When TaIr3 [P63/mmc, #194] is calculated with DFT (LDA), the density of states within about 0.4 eV of the Fermi level is 0.419 states/eV per atom.

When Ni6SnSb [P-3m1] (2 + 2 superlattice) is calculated with DFT-PBEsol, the density of states within about 0.4 eV of the Fermi level is 0.776 states/eV per atom.